Computed values

formula, symmetry, theory, result
triclinic Ag2Br13, P-1, r²SCAN+rVV10, Ag 4d electron count per atom (filled states) 9.6; occupied Ag 4d band center relative to the Fermi level -3.52 eV; Br 4p electron count per atom (filled states) 5.1; occupied Br 4p band center relative to the Fermi level -2.15 eV
LiTiBr4, P2/m, r²SCAN+U+rVV10, Ti 3d electron count per atom (filled states) 2.5; centre of gravity of the occupied Ti 3d states with respect to the top of the valence band -1.95 eV; Br 4p electron count per atom (filled states) 5.5; centre of gravity of the occupied Br 4p states with respect to the top of the valence band -2.39 eV
tetragonal Sr2RhPd4Sb3, P-4m2, DFT (r2SCAN), Rh 4d electron count per atom (filled states) 8.6; occupied Rh 4d band center relative to the Fermi level -1.53 eV; Pd 4d electron count per atom (filled states) 9.4; occupied Pd 4d band center relative to the Fermi level -3.26 eV; Sb 5s electron count per atom (filled states) 1.6; occupied Sb 5s band center relative to the Fermi level -9.91 eV
Na2BaCoV2O8, P-3, r²SCAN+U, O 2p electron count per atom (filled states) 5.0; centre of gravity of the occupied O 2p states with respect to the top of the valence band -2.77 eV
monoclinic Li4Ca3Mn2N6, C2/m, DFT (r2SCAN), Mn 3d electron count per atom (filled states) 5.3; centre of gravity of the occupied Mn 3d states with respect to the top of the valence band -3.41 eV; N 2p electron count per atom (filled states) 4.5; centre of gravity of the occupied N 2p states with respect to the top of the valence band -3.68 eV
triclinic CsHg2MnCl8, P-1, r²SCAN+U+rVV10, Cs 5p electron count per atom (filled states) 6.0; centre of gravity of the occupied Cs 5p states with respect to the top of the valence band -6.18 eV; Hg 5d electron count per atom (filled states) 9.9; centre of gravity of the occupied Hg 5d states with respect to the top of the valence band -5.58 eV; Mn 3d electron count per atom (filled states) 5.1; centre of gravity of the occupied Mn 3d states with respect to the top of the valence band -3.29 eV
triclinic C13H10ClN3OS, P-1, r²SCAN+rVV10, C 2p electron count per atom (filled states) 2.6; centre of gravity of the occupied C 2p states with respect to the top of the valence band -5.30 eV; H 1s electron count per atom (filled states) 0.7; centre of gravity of the occupied H 1s states with respect to the top of the valence band -6.42 eV; O 2p electron count per atom (filled states) 4.6; centre of gravity of the occupied O 2p states with respect to the top of the valence band -3.91 eV
orthorhombic CsNa2CuCl4, Cmcm, r²SCAN+rVV10, Cs 5p electron count per atom (filled states) 6.0; centre of gravity of the occupied Cs 5p states with respect to the top of the valence band -8.34 eV; Cu 3d electron count per atom (filled states) 9.9; centre of gravity of the occupied Cu 3d states with respect to the top of the valence band -0.59 eV; Cl 3p electron count per atom (filled states) 5.7; centre of gravity of the occupied Cl 3p states with respect to the top of the valence band -3.56 eV
tetragonal Ba2Ag3SnBi4, P-4m2, r²SCAN+rVV10, Sn 5p electron count per atom (filled states) 2.7; Bi 6s electron count per atom (filled states) 1.8; occupied Bi 6s band center relative to the Fermi level -11.13 eV; Bi 6p electron count per atom (filled states) 3.9; occupied Bi 6p band center relative to the Fermi level -2.68 eV
orthorhombic TlRa2Ca3Cu4O11, Pmm2, DFT (r2SCAN), Tl 6s electron count per atom (filled states) 0.9; occupied Tl 6s band center relative to the Fermi level -4.90 eV; Tl 6p electron count per atom (filled states) 0.8; occupied Tl 6p band center relative to the Fermi level -2.21 eV; Cu 3d electron count per atom (filled states) 9.2; occupied Cu 3d band center relative to the Fermi level -2.79 eV
LaAg2O4, I41/a, DFT (r2SCAN), La 5d electron count per atom (filled states) 1.1; centre of gravity of the occupied La 5d states with respect to the top of the valence band -3.48 eV; La 4f electron count per atom (filled states) 0.2; centre of gravity of the occupied La 4f states with respect to the top of the valence band -2.45 eV; Ag 4d electron count per atom (filled states) 9.2; centre of gravity of the occupied Ag 4d states with respect to the top of the valence band -4.40 eV
ZrRu4Sn3, I4/mmm, DFT (r2SCAN), Sn 5p electron count per atom (filled states) 2.5; occupied Sn 5p band center relative to the Fermi level -4.77 eV
rhombohedral BaV6S8, R-3, DFT (r2SCAN), Ba 5p electron count per atom (filled states) 6.0; occupied Ba 5p band center relative to the Fermi level -13.29 eV; V 3d electron count per atom (filled states) 3.8; occupied V 3d band center relative to the Fermi level -2.08 eV; S 3p electron count per atom (filled states) 4.8; occupied S 3p band center relative to the Fermi level -3.91 eV
monoclinic K5LiGe2O7, P2_1/c, DFT (r2SCAN), K 3p electron count per atom (filled states) 6.0; centre of gravity of the occupied K 3p states with respect to the top of the valence band -11.97 eV; Ge 4s electron count per atom (filled states) 0.5; centre of gravity of the occupied Ge 4s states with respect to the top of the valence band -5.96 eV; Ge 4p electron count per atom (filled states) 1.0; centre of gravity of the occupied Ge 4p states with respect to the top of the valence band -2.96 eV
trigonal V6CrAl2, P-3m1, DFT (r2SCAN), V 3d electron count per atom (filled states) 4.0; occupied V 3d band center relative to the Fermi level -1.47 eV; Cr 3d electron count per atom (filled states) 5.2; occupied Cr 3d band center relative to the Fermi level -1.78 eV; Al 3p electron count per atom (filled states) 2.5; occupied Al 3p band center relative to the Fermi level -3.28 eV
C17H13FO2, P-1, r²SCAN+rVV10, F 2p electron count per atom (filled states) 5.3; centre of gravity of the occupied F 2p states with respect to the top of the valence band -6.58 eV
TmCo4B4, P42/nmc, DFT (r2SCAN), Tm 5d electron count per atom (filled states) 2.2; occupied Tm 5d band center relative to the Fermi level -3.94 eV; Co 3d electron count per atom (filled states) 7.8; occupied Co 3d band center relative to the Fermi level -2.49 eV; B 2p electron count per atom (filled states) 2.6; occupied B 2p band center relative to the Fermi level -4.67 eV
HfZrCoNi, F-43m, DFT (r2SCAN), Hf 5d electron count per atom (filled states) 3.1; occupied Hf 5d band center relative to the Fermi level -2.46 eV; Zr 4d electron count per atom (filled states) 3.2; occupied Zr 4d band center relative to the Fermi level -2.47 eV; Co 3d electron count per atom (filled states) 7.8; occupied Co 3d band center relative to the Fermi level -2.40 eV
Tl8Po3, C2/m, r²SCAN+rVV10, Tl 6s electron count per atom (filled states) 1.7; occupied Tl 6s band center relative to the Fermi level -5.69 eV; Tl 6p electron count per atom (filled states) 1.3; occupied Tl 6p band center relative to the Fermi level -3.69 eV; Po 6p electron count per atom (filled states) 4.1; occupied Po 6p band center relative to the Fermi level -2.11 eV
rhombohedral Zn2GaCr3Se8, R-3m, DFT (r2SCAN), Zn 3d electron count per atom (filled states) 10; centre of gravity of the occupied Zn 3d states with respect to the top of the valence band -6.87 eV; Ga 4s electron count per atom (filled states) 1.0; centre of gravity of the occupied Ga 4s states with respect to the top of the valence band -6.98 eV; Ga 4p electron count per atom (filled states) 1.8; Cr 3d electron count per atom (filled states) 4.7
rhombohedral Sc4CoNi2Rh, R-3m, DFT (r2SCAN), Sc 3d electron count per atom (filled states) 1.9; occupied Sc 3d band center relative to the Fermi level -2.24 eV; Co 3d electron count per atom (filled states) 7.9; occupied Co 3d band center relative to the Fermi level -2.13 eV; Ni 3d electron count per atom (filled states) 8.8; occupied Ni 3d band center relative to the Fermi level -2.35 eV
monoclinic C2HCl5, P2_1/c, r²SCAN+rVV10, C 2p electron count per atom (filled states) 2.9; H 1s electron count per atom (filled states) 0.7; centre of gravity of the occupied H 1s states with respect to the top of the valence band -5.60 eV; Cl 3p electron count per atom (filled states) 5.1; centre of gravity of the occupied Cl 3p states with respect to the top of the valence band -1.90 eV
trigonal MgGaAlF6, P312, DFT (r2SCAN), Ga 4s electron count per atom (filled states) 1.9; centre of gravity of the occupied Ga 4s states with respect to the top of the valence band -1.13 eV; Ga 4p electron count per atom (filled states) 0.4; centre of gravity of the occupied Ga 4p states with respect to the top of the valence band -4.15 eV; Al 3p electron count per atom (filled states) 0.5; centre of gravity of the occupied Al 3p states with respect to the top of the valence band -5.09 eV
tetragonal SrNiRhSn2, P4/nmm, DFT (r2SCAN), Ni 3d electron count per atom (filled states) 9.0; occupied Ni 3d band center relative to the Fermi level -1.66 eV; Rh 4d electron count per atom (filled states) 8.5; occupied Rh 4d band center relative to the Fermi level -2.36 eV; Sn 5s electron count per atom (filled states) 1.5; occupied Sn 5s band center relative to the Fermi level -7.62 eV
orthorhombic Pd2PtAg5, Pbam, DFT (r2SCAN), Pd 4d electron count per atom (filled states) 9.5; occupied Pd 4d band center relative to the Fermi level -2.02 eV; Pt 5d electron count per atom (filled states) 9.3; occupied Pt 5d band center relative to the Fermi level -2.24 eV; Ag 4d electron count per atom (filled states) 9.8; occupied Ag 4d band center relative to the Fermi level -4.42 eV
orthorhombic Cu6AgGa6, Immm, DFT (r2SCAN), Cu 3d electron count per atom (filled states) 9.7; occupied Cu 3d band center relative to the Fermi level -3.85 eV; Ag 4d electron count per atom (filled states) 9.8; occupied Ag 4d band center relative to the Fermi level -5.22 eV; Ga 4s electron count per atom (filled states) 1.3; occupied Ga 4s band center relative to the Fermi level -6.61 eV
triclinic C6H7AuN4, P-1, r²SCAN+rVV10, Au 5d electron count per atom (filled states) 9.5; centre of gravity of the occupied Au 5d states with respect to the top of the valence band -2.09 eV; C 2p electron count per atom (filled states) 2.7; centre of gravity of the occupied C 2p states with respect to the top of the valence band -4.43 eV; N 2p electron count per atom (filled states) 3.4; centre of gravity of the occupied N 2p states with respect to the top of the valence band -3.85 eV
rhombohedral K4NaNp3O8, R-3m, r²SCAN+U, O 2p electron count per atom (filled states) 4.9; occupied O 2p band center relative to the Fermi level -4.47 eV
hexagonal Sc3Zr3MnTe2, P-62m, DFT (r2SCAN), Te 5s electron count per atom (filled states) 1.6; occupied Te 5s band center relative to the Fermi level -13.07 eV; Te 5p electron count per atom (filled states) 4.3; occupied Te 5p band center relative to the Fermi level -4.99 eV
triclinic C18H11ClN3O4Re, P-1, r²SCAN+rVV10, N 2p electron count per atom (filled states) 3.5; centre of gravity of the occupied N 2p states with respect to the top of the valence band -4.52 eV; H 1s electron count per atom (filled states) 0.6; centre of gravity of the occupied H 1s states with respect to the top of the valence band -6.12 eV; Cl 3p electron count per atom (filled states) 5.6; centre of gravity of the occupied Cl 3p states with respect to the top of the valence band -2.12 eV
Pd2GeAs, Pmc21, DFT (r2SCAN), As 4s electron count per atom (filled states) 1.7; occupied As 4s band center relative to the Fermi level -11.48 eV; As 4p electron count per atom (filled states) 3.4; occupied As 4p band center relative to the Fermi level -4.28 eV
monoclinic C4H3O2N2I, P2_1, r²SCAN+rVV10, C 2p electron count per atom (filled states) 2.1; centre of gravity of the occupied C 2p states with respect to the top of the valence band -5.87 eV; H 1s electron count per atom (filled states) 0.5; centre of gravity of the occupied H 1s states with respect to the top of the valence band -7.41 eV; O 2p electron count per atom (filled states) 4.7; centre of gravity of the occupied O 2p states with respect to the top of the valence band -3.43 eV